1. rhombohedral PdSe [R3m]: DFT-r2SCAN ω_p 3.54 eV, Fermi velocity v_F (rms) 4.69 ×10⁵ m/s, ρλ 20.0 ×10⁻¹⁶ Ω m², ω_p,min 2.14 eV, highest plasma frequency ω_p in any direction 5.34 eV, ρ × λ (best axis) 9.70 ×10⁻¹⁶ Ω m²
2. trigonal Ti3Te4Se2 [P3m1]: r²SCAN+rVV10 ω_p 2.29 eV, Fermi velocity v_F (rms) 3.85 ×10⁵ m/s, ρλ 40.5 ×10⁻¹⁶ Ω m², ω_p,min 0.47 eV, highest plasma frequency ω_p in any direction 2.78 eV, ρ × λ (best axis) 27.7 ×10⁻¹⁶ Ω m²